DFT results

With HSE06 hybrid DFT, we obtain for tetragonal SrIn2 (space group P4/nmm) an electronic DOS in a window of about ±0.2 eV centered on the Fermi energy of 0.180 states/eV per atom.